{"compound": "Ruddlesden-Popper SrSm2Al2O7", "method": "r²SCAN", "rms vibrational amplitude of strontium along a single axis at T = 298 K [angstrom]": 0.070, "rms vibrational amplitude of samarium along a single axis at T = 298 K [angstrom]": 0.061, "rms vibrational amplitude of aluminum along a single axis at T = 298 K [angstrom]": 0.059, "rms vibrational amplitude of oxygen along a single axis at T = 298 K [angstrom]": 0.076}
{"compound": "BaAu2GeSeS3", "space_group": "P1", "method": "HSE06 + spin-orbit coupling", "Seebeck coefficient S of the undoped material in its most conductive direction at 900 K [μV/K]": 131, "S (undoped, second-best conducting axis, 900 K) [μV/K]": -100, "thermoelectric power of the undoped crystal along its least conducting principal axis at 900 K [μV/K]": -554}
{"compound": "Ag2MgGeS4", "space_group": "I-4", "method": "r²SCAN", "remark": "signs depend on the cell's orientation", "lattice contribution to the linear electro-optic coefficient r41 [pm/V]": -1.26, "lattice contribution to the linear electro-optic coefficient r63 [pm/V]": -1.21, "lattice contribution to the linear electro-optic coefficient r51 [pm/V]": 0.06, "lattice contribution to the linear electro-optic coefficient r13 [pm/V]": -0.07}
{"compound": "stannite-type Cu2CdSiTe4", "method": "r²SCAN + spin-orbit coupling", "remark": "The undoped crystal's own electrons and holes change the coefficient by 10 μV/K or more up to 10¹⁸ per cm³ at 600 K and up to 10¹⁹ at 900 K, and the second set's often at heavier doping and lower temperature too. Those values hang on the gap, and on giving electrons and holes the same relaxation time. r2SCAN usually makes a gap too narrow. HSE06 gives these bands a gap of 1.10 eV", "intrinsic carrier concentration ni at room temperature [cm⁻³]": 7.9e+13, "intrinsic carrier concentration ni at T = 600 K [cm⁻³]": 8.7e+16, "intrinsic carrier concentration ni at T = 900 K [cm⁻³]": 1.3e+18}